r2SCAN gives AlPt9Co4Fe2 (space group P4/mmm) an energy of formation of -0.3 eV/atom. r²SCAN+rVV10 predicts that RbCs6SiAs7S15 (space group P1) has an energy of formation of -0.8 eV/atom. r2SCAN gives Sc3RbO5 (space group Pnma) an energy of formation of -3.5 eV/atom. r²SCAN+U predicts that Ti15PtO32 (space group I-4m2) has an energy of formation of -3.1 eV/atom. r2SCAN predicts that Tl2Sc6Sb3Te6 (space group P63/mcm) has an energy of formation of -1.1 eV/atom. r²SCAN+rVV10 predicts that Cd2RbCsBrCl5 (space group Pmc21) has an energy of formation of -1.8 eV/atom. r2SCAN predicts that AlMg7O7 (space group P4/mmm) has an energy of formation of -2.7 eV/atom. r2SCAN gives KIr4GaAl2Ge (space group P4/nmm) an energy of formation of -0.6 eV/atom.